First-principles data

Calculations on Ti at the Σ5 (310)[001] symmetric tilt grain boundary in fcc Cu (1.24 solute atoms per nm²) with RPBE (remark: the same calculation in r2SCAN missed its lab check) yield a lowest segregation energy E_seg,min with respect to the most stable solute site in bulk Cu (negative if bound) of -0.65 eV.